DFT results

When gaseous TaCl3(OtBu)⁻ (singlet, anion of: (tert-butoxo)trichlorotantalum) is calculated with ωB97X-D3(BJ), the centre-to-ligand Ta–Cl distance is 2.387 Å, the tantalum–oxygen distance is 1.865 Å, the minimum bond angle θ(Cl–Ta–Cl) is 89 deg, the ∠(Cl–Ta–Cl)_max is 177 deg, the smallest Cl–Ta–O valence angle is 90 deg and the widest angle at tantalum between Ta–Cl and Ta–O bonds is 175 deg.